{"compound": "GaAlAs2 (P-4m2) with C on 12.5% of the Ga sites (1.4×10²¹ cm⁻³)", "system": "ordered alloy, periodic array of neutral dopants, at the undoped r2SCAN lattice, no spin-orbit coupling", "method": "r2SCAN meta-GGA", "remark": "not checked against measurements; its carriers are neither clearly free nor bound", "height of the zone-center valley above the bottom of the conduction band in the pure host [eV]": 0.074, "energy of the conduction valley at 0.94 of the way from Γ to M relative to the band edge in the undoped host [eV]": 0.303}